| Compound | Case | Method | Result |
|---|---|---|---|
| the reactant complex of the gas-phase addition MoO2I2 + H2O → MoO(OH)2I2 | singlet | ωB97X-D3(BJ) | entropy at 298 K and 1 bar relative to the separated reactants -135.1 J/(mol K); total Hirshfeld charge on the first reactant's atoms -0.13 e |
| the product complex of the gas-phase ligand exchange Nb((CH3)3CN)(N(CH3)2)3 + AlCl3 → Nb((CH3)3CN)(N(CH3)2)2Cl + Al(N(CH3)2)Cl2 | singlet | ωB97X-D3(BJ) | entropy at 298 K and 1 bar relative to the separated reactants -218.3 J/(mol K); N-Al distance (additional bond between the two reactants) 1.89 Å; N-Al Mayer bond order (additional bond between the two reactants) 0.71; total Hirshfeld charge on the first reactant's atoms 0.34 e |